Within PBEsol on HSE06 geometries, an Y monovacancy in cubic Y$_{2}$O$_{3}$ (space group Ia-3) (charge +2, spin 3/2, on the Y site with 6 O at a mean 2.28 Å, about C2 symmetry, nucleus: Y with 6 O at 2.18 to 2.62 Å, 4.75 Å from the atom with the most spin, mean of 2 alike) (remark: the state is in doubt; the ground state is unsure; the isotropic part lacks core polarization) is found to have an isotropic hyperfine constant a of yttrium-89 of 0.51 MHz and an axial component b of the ⁸⁹Y hyperfine tensor (where A∥ = a + 2b) of -0.13 MHz.